Simulation summary

| Crystal | Space group | Method | Remark | Formation energy [eV per atom] | observed |
|---|---|---|---|---|---|
| Sr<sub>3</sub>ZnFe<sub>2</sub>O<sub>6</sub> | P4/mmm | r2SCAN+rVV10 | - | -2.25 | - |
| rocksalt vanadium carbide | - | DFT-PBE | - | -0.50 | formation enthalpy -105.1 kJ/mol (B1, 298 K) |
| Ti<sub>2</sub>NbMoSi<sub>4</sub> | Pmm2 | MS2 | - | -0.32 | - |
| Sn<sub>2</sub>CuO<sub>3</sub> | Cmm2 | DFT (LDA) | - | -1.24 | - |
| Fe<sub>2</sub>SiSn<sub>2</sub> | Cmce | DFT-PBE | - | 0.09 | - |
| ordered Cd<sub>0.5</sub>Zn<sub>0.5</sub>Se | P3m1 | DFT-PBEsol | - | -0.58 | - |
| rutile niobium dioxide | - | DFT-PBE | doubtful: it includes the strain energy of another functional's geometry | -2.48 | formation enthalpy -797 kJ/mol (rutile type) |
| Pt<sub>8</sub>Ga<sub>2</sub>Te | P4/mmm | SevenNet-0 (machine-learned potential) | - | -0.34 | - |